First-principles data

1. cation-anion co-doped m-HfO₂ (P21/c), Y on 3.12% of cation sites, H on 1.56% of anion sites, stress-free, one quasi-random Hf31YO63H cell: HSE06 on r²SCAN+rVV10 geometries (remark: not checked against measurements) energy relative to the polar Pca21 phase -66.4 meV per formula unit
2. orthorhombic Pbca (antipolar) HfO₂ doped with La at a 6.25% cation-site fraction and O-deficient through 1.56% compensating and 3.12% uncompensated O-site vacancies, stress-free, one quasi-random Hf30La2O61 cell: DFT (LDA) (remark: not checked against measurements) energy relative to the polar Pca21 phase -15.0 meV per formula unit